[MACE-MPA-0 (machine-learned potential)] Cu6InSn in P-6m2: elastic constant C44 = 38.92 GPa, Poisson's ratio (Hill average) = 0.353, longitudinal speed of sound in a polycrystal = 4.137 km/s, transverse speed of sound in a polycrystal = 1.971 km/s, elastic Debye temperature = 271.2 K
[MACE-MPA-0 (machine-learned potential)] Ni5Cu3Ru in #44: shear modulus (Hill average) = 72.80 GPa, Young's modulus (Hill average) = 191.2 GPa, highest zone-centre vibration of the computed cell = 229.5 cm⁻¹, energy of mixing from RuNi8 and RuCu8 in the I4/mmm structure = 34.41 meV/atom, Poisson's ratio (Hill average) = 0.313, longitudinal speed of sound in a polycrystal = 5.376 km/s
[HSE06+D3] La4HF3Cl8 in Imm2: theoretical band gap = 5.50 eV
[optB88-vdW] AlPd in #198, vanadium substitutional on Pd, 3.12% V: net spin moment of the cell = 0.005 μB, largest spin moment on one atom = 0.005 μB
[r²SCAN] NiLaCa2 in #99: lattice constant a = 3.586 Å, lattice constant c = 9.653 Å, density = 3.715 g/cm³, mean distance to the nearest neighbour = 3.143 Å, shortest distance between two atoms = 2.930 Å
[optB88-vdW] PdRhSe3 in R-3, Nb substituting for Rh, 1 in 6: density of states within about 0.4 eV of the Fermi level = 0.576 states/eV per atom
[r²SCAN] VMo in Fd-3m, (110) surface, 10.8 Å film: density of states within about 0.2 eV of the Fermi level = 0.935 states/eV per atom
[LAK] Ir2Al3 in P-3m1: density of states within about 0.4 eV of the Fermi level = 0.463 states/eV per atom